crystal & space group & system & theory & remark & result \\
\hline
intermetallic RhAl & Pm-3m, cubic & antimony diffusing by the vacancy mechanism, substitutional on the Al site, paired with an Al vacancy, chemical potentials limited by the elemental phases or spontaneous vacancy formation, competing compounds neglected & optB86b-vdW on r2SCAN geometries & the same calculation in r2SCAN missed its lab check; an upper bound; diffusion in real samples may be far faster & Q with thermal equilibrium vacancies (Rh-rich limit) 1.44 eV; Q with thermal equilibrium vacancies (Al-rich limit) 3.17 eV \\
amorphous mixed oxide of indium, gallium and zinc in the atomic proportions 10:1:1 & - & Ga atom (bonded to 4 O; to 5 O without the defect; 3.09 Å from the defect) at interstitial H (charge -1; as a hydroxyl; nearest metals In at 2.5 Å, In at 2.6 Å, In at 2.7 Å, In at 2.7 Å and In at 3.0 Å) & LAK on r2SCAN geometries & such values missed their lab check; a learned potential made the glass; it may ionize in a larger cell; metals trap two of the electrons, and in HSE06 such forms are almost never as stable as charge +1; includes a lasting rearrangement of the glass & quadrupole interaction constant C_Q of the ⁷¹Ga nucleus 13.6 MHz \\